compound & symmetry & case & method & E$_{surf}$ [J m⁻²] \\
\hline
orthorhombic HgZn$_{2}$Te$_{3}$ & Imm2, orthorhombic & (100) face & r2SCAN+rVV10 & 0.37 \\
triclinic Mg$_{3}$Zn$_{8}$SnTe$_{12}$ & P1, triclinic & (010) face & DFT (r2SCAN) & 0.15 \\
ZnIn10Al8SiP20 & P1 & (-212) surface & r2SCAN+rVV10 & 1.00 \\
triclinic Cu$_{2}$V$_{2}$O$_{7}$ & P$\bar{1}$, triclinic & (001) face & r2SCAN+U & 0.66 \\